[LDA] scheelite-type yttrium vanadate, -1% uniaxial strain parallel to [001]: energy difference ΔE with respect to the unstrained lattice = 0.648 meV per atom, uniaxial stress (tension positive) = -1.857 GPa
[SOGGA] Zn2Hg4Se5Te (P3m1), +3% biaxial strain in the (10-10) plane: energy difference ΔE with respect to the unstrained lattice = 11.08 meV per atom, mean in-plane stress σ∥ (positive = tensile) = 2.255 GPa